Within DFT-PBEsol, a Ni monomer on Zr(0001) (remark: the adatom is metastable, as it's lower once it enters or rearranges the surface) is found to have a d(ad–Zr), shortest, most stable site of 2.49 Å, a height above the topmost atom of the clean surface at the most stable adsorption site of 1.67 Å and an adatom spin moment magnitude (Hirshfeld) at the preferred adsorption site of 0.00 Bohr magnetons.